DFT results

[r2SCAN+U] Na3WF8 (C2/c): sizes of spin moments (with spin-orbit coupling, W) = 0.50 μB, net spin moment (with spin-orbit coupling) = 0.99 μB per formula unit
[r²SCAN] monoclinic PdBa2TeO6 (C2/m): sizes of spin moments (with spin-orbit coupling, Pd) = 1.21 μB
[r²SCAN] Mn2Pd5Pt (Pbam): sizes of spin moments (with spin-orbit coupling, Mn) = 4.14 μB, sizes of spin moments (with spin-orbit coupling, Pd) = 0.19 μB, sizes of spin moments (with spin-orbit coupling, Pt) = 0.18 μB, net spin moment (with spin-orbit coupling) = 9.40 μB per formula unit
[r2SCAN+rVV10] monoclinic K3NaU2Se6 (potassium sodium uranium selenide) (C2/m): sizes of spin moments (with spin-orbit coupling, U) = 1.90 μB, net spin moment (with spin-orbit coupling) = 3.77 μB per formula unit
[r2SCAN+rVV10] triclinic Cs8CmO6 (P-1): sizes of spin moments (with spin-orbit coupling, Cm) = 5.38 μB, net spin moment (with spin-orbit coupling) = 5.84 μB per formula unit
[r²SCAN] Hf2ZrFe4As4 (Pm): sizes of spin moments (with spin-orbit coupling, Fe) = 2.57 μB
[r²SCAN] NiRh4Ir7 (P-1): sizes of spin moments (with spin-orbit coupling, Ni) = 0.79 μB, sizes of spin moments (with spin-orbit coupling, Rh) = 0.14 μB, sizes of spin moments (with spin-orbit coupling, Ir) = 0.10 μB, net spin moment (with spin-orbit coupling) = 1.95 μB per formula unit
[r2SCAN+rVV10] monoclinic Hg2TcI8 (mercury technetium iodide) (C2/m): sizes of spin moments (with spin-orbit coupling, Tc) = 2.22 μB
[r2SCAN+rVV10] rhombohedral Tl3Y3NpS8 (thallium yttrium neptunium sulfide) (R-3m): sizes of spin moments (with spin-orbit coupling, Np) = 2.77 μB
[r2SCAN+U] orthorhombic CdCoPu2O8 (cadmium cobalt plutonium oxide) (Cmmm): sizes of spin moments (with spin-orbit coupling, Co) = 2.57 μB, sizes of spin moments (with spin-orbit coupling, Pu) = 1.84 μB
[r²SCAN] Rb2PbNpO6 (Fm-3m): sizes of spin moments (with spin-orbit coupling, Np) = 0.96 μB
[r²SCAN] orthorhombic intermetallic Hf3Ti2Zn (Cmmm): sizes of spin moments (with spin-orbit coupling, Ti) = 1.04 μB